Computed values

According to r²SCAN, the fcc Cu(111) / 2 atomic planes of hcp Ru(0001) / fcc Cu(111) junction (listed from the bottom up, coherent, strained by up to 6.5%, close-packed rows parallel, the two leads aligned) (remark: an idealized interface; a layer is distorted or partly rebuilt) has an interlayer spacing (between the Ru and the upper Cu) of 2.32 Å and a shortest Ru-Cu distance (between the Ru and the upper Cu) of 2.55 Å.
At the HSE06 on r2SCAN geometries level, an O atom (bonded to 2 In and 1 Ga; 3.38 Å from the defect) at interstitial H (charge -1; as H on metal; nearest metals In at 1.7 Å, Ga at 2.3 Å, In at 3.0 Å, Ga at 3.2 Å and Ga at 3.2 Å) in amorphous In-Ga oxide (In:Ga = 3:1) (remark: such values missed their lab check; a learned potential made the glass; the structure isn't a minimum in HSE06; usually not the lowest form at this charge; includes a lasting rearrangement of the glass) shows a quadrupole coupling C_Q of ¹⁷O of 5.94 MHz.